## gas-phase dissociative ionization e⁻ + ZrCl3(NMe2) → ZrCl3 + NMe2⁺ (rearranged) + 2 e⁻
B2GP-PLYP-D3(BJ)//ωB97X-D3(BJ) results
remark: not checked against measurements
thermochemical reaction threshold ΔE(0 K): 9.73 eV

## gas-phase dissociative ionization e⁻ + PtCp2 → PtCp⁺ + Cp + 2 e⁻
r2SCAN-D4//ωB97X-D3(BJ) results
remark: not checked against measurements; a ground state's spin is unsure
thermochemical reaction threshold ΔE(0 K): 10.53 eV

## dissociation of an isolated CoF(CO)3 molecule into Co(CO)3 and F⁻ upon capture of a free electron
CCSD(T)//ωB97X-D3(BJ) results
remark: not checked against measurements; some of this molecule's thresholds have a large triples correction; a ground state's spin is unsure; spin-contaminated
thermochemical reaction threshold ΔE(0 K): 0.93 eV

## the gas-phase dissociative electron attachment e⁻ + Te(NH2)(NHtBu) → Te(NHtBu) + NH2⁻
B2GP-PLYP-D3(BJ)//ωB97X-D3(BJ) results
remark: not checked against measurements
thermochemical reaction threshold ΔE(0 K): 1.54 eV

## gas-phase dissociative ionization e⁻ + Te(SMe)2 → Te(SMe) + SMe⁺ (rearranged) + 2 e⁻
CCSD(T)//ωB97X-D3(BJ) results
remark: not checked against measurements
thermochemical reaction threshold ΔE(0 K): 9.99 eV

## gas-phase dissociative electron attachment e⁻ + PMe2(tBu) → PMe(tBu)⁻ + CH3
r2SCAN-D4//ωB97X-D3(BJ) results
remark: not checked against measurements
thermochemical reaction threshold ΔE(0 K): 2.13 eV

## the gas-phase dissociative ionization e⁻ + Pt(MeCp)Me2(NH2) → Pt(MeCp)Me2⁺ + NH2 + 2 e⁻
r2SCAN-D4//ωB97X-D3(BJ) results
remark: not checked against measurements
thermochemical reaction threshold ΔE(0 K): 8.66 eV

## the gas-phase dissociative electron attachment e⁻ + WCl4(OH) → WCl4⁻ + OH
CCSD(T)//ωB97X-D3(BJ) results
remark: not checked against measurements
thermochemical reaction threshold ΔE(0 K): 1.28 eV

## gas-phase ion-pair formation e⁻ + GaCl2(NMe2) → GaCl2⁻ + NMe2⁺ (rearranged) + e⁻
PBE0-D3(BJ)//ωB97X-D3(BJ) results
remark: not checked against measurements
thermochemical reaction threshold ΔE(0 K): 5.91 eV

## dissociative electron ionisation of an isolated BH2(NiPr2) molecule giving neutral BH(NiPr2), H⁺ and 2 outgoing electrons
B2GP-PLYP-D3(BJ)//ωB97X-D3(BJ) results
remark: not checked against measurements
thermochemical reaction threshold ΔE(0 K): 18.00 eV

## gas-phase dissociative ionization e⁻ + LaCl2(OEt) → LaCl(OEt)⁺ + Cl + 2 e⁻
B2GP-PLYP-D3(BJ)//ωB97X-D3(BJ) results
remark: not checked against measurements
thermochemical reaction threshold ΔE(0 K): 10.53 eV

## dissociation of an isolated VCl3(NiPr2) molecule into VCl2(NiPr2) and Cl⁻ upon capture of a free electron
ωB97M-V//ωB97X-D3(BJ) results
remark: not checked against measurements
thermochemical reaction threshold ΔE(0 K): -0.49 eV

## gas-phase ion-pair formation e⁻ + Al(NEtMe)2 → Al(NEtMe)⁺ + NEtMe⁻ + e⁻
CCSD(T)//ωB97X-D3(BJ) results
remark: not checked against measurements
thermochemical reaction threshold ΔE(0 K): 9.22 eV

## gas-phase ion-pair formation e⁻ + MoCl5(hmds) → MoCl5⁻ + hmds⁺ (rearranged) + e⁻, hmds: bis(trimethylsilyl)amido
PBE0-D3(BJ)//ωB97X-D3(BJ) results
remark: not checked against measurements
thermochemical reaction threshold ΔE(0 K): 2.91 eV

## gas-phase dissociative electron attachment e⁻ + NbCl5(NMe3) → NbCl5⁻ + NMe3
B2GP-PLYP-D3(BJ)//ωB97X-D3(BJ) results
remark: not checked against measurements
thermochemical reaction threshold ΔE(0 K): -2.01 eV

## gas-phase dissociative ionization e⁻ + Sn(vinyl)3 → Sn(vinyl)2 + C2H3⁺ + 2 e⁻
CCSD(T)//ωB97X-D3(BJ) results
remark: not checked against measurements
thermochemical reaction threshold ΔE(0 K): 10.49 eV

## gas-phase ion-pair formation e⁻ + Al(CH2SiMe3)Cl2 → Al(CH2SiMe3)Cl⁺ (rearranged) + Cl⁻ + e⁻
CCSD(T)//ωB97X-D3(BJ) results
remark: not checked against measurements
thermochemical reaction threshold ΔE(0 K): 7.90 eV

## gas-phase dissociative ionization e⁻ + AsH(NEtMe)2 → AsH(NEtMe) + NEtMe⁺ (rearranged) + 2 e⁻
CCSD(T)//ωB97X-D3(BJ) results
remark: not checked against measurements
thermochemical reaction threshold ΔE(0 K): 7.58 eV

## the gas-phase ion-pair formation e⁻ + AlCl2(iPr-amd) → AlCl2⁻ + iPr-amd⁺ (rearranged) + e⁻, iPr-amd: N,N'-diisopropylacetamidinato
ωB97M-V//ωB97X-D3(BJ) results
remark: not checked against measurements
thermochemical reaction threshold ΔE(0 K): 8.60 eV

## gas-phase dissociative ionization e⁻ + BMe2(SiMe3) → BMe2⁺ + SiMe3 + 2 e⁻
PBE0-D3(BJ)//ωB97X-D3(BJ) results
remark: not checked against measurements
thermochemical reaction threshold ΔE(0 K): 9.55 eV

## the gas-phase dissociative electron attachment e⁻ + MnCp(CO)2(NCMe) → Mn(CO)2(NCMe)⁻ + Cp, NCMe: acetonitrile
ωB97M-V//ωB97X-D3(BJ) results
remark: not checked against measurements; the double hybrid and the other functionals disagree; a ground state's spin is unsure; spin-contaminated
thermochemical reaction threshold ΔE(0 K): 2.47 eV

## the gas-phase dissociative ionization e⁻ + GeMe2(NMe2) → GeMe(NMe2) + CH3⁺ + 2 e⁻
CCSD(T)//ωB97X-D3(BJ) results
remark: not checked against measurements
thermochemical reaction threshold ΔE(0 K): 11.24 eV

## gas-phase dissociative electron attachment e⁻ + Ru(vtms)(CO)4 → Ru(CO)4⁻ + SiMe3(vinyl), vtms: vinyltrimethylsilane
ωB97M-V//ωB97X-D3(BJ) results
remark: not checked against measurements
thermochemical reaction threshold ΔE(0 K): -0.39 eV

## gas-phase dissociative ionization e⁻ + Zr(NMe2)3(SMe) → Zr(NMe2)3⁺ + SMe + 2 e⁻
r2SCAN-D4//ωB97X-D3(BJ) results
remark: not checked against measurements
thermochemical reaction threshold ΔE(0 K): 8.87 eV